compound & functional & shortest distance across [Å] & interface dipole [eV] \\
\hline
P63/mmc RhTe(10-11) on Pna21 ZnCl2(010) & r²SCAN+rVV10 & 2.39 & -1.12 \\
olivine-type BeAl$_{2}$O$_{4}$(100) with a tetragonal Ta$_{3}$B$_{2}$(111) overlayer & r²SCAN+rVV10 & 2.00 & 1.30 \\